pristine monoclinic HfO2(-111), surface Hf atom (bonded to 6 O, and to 2 F of the adsorbate; 1.3 Å below the adsorbate-free surface's top heavy atom) beside the adsorbed product of the step MoF6 → MoF5* + F*, coverage 0.76 per nm² | HSE06 ΔSCF on r2SCAN+rVV10 geometries (remark: its lab check passed, but had no case like this; the product may have lower forms; less sure for a transition metal in a compound) | core-level Hf 4f7/2 binding-energy shift (relative to the substrate's own line) 0.30 eV